oxygen-bridged dimer H₂N–Si(NH)–O–Si–H on a surface strained by +1.5% / VASP (PBE, initial state) / O 1s shift: -0.20 eV / N 1s shift: -0.04 eV / Si 2p shift of the left atom: 0.52 eV / Si 2p shift of the right atom: 0.49 eV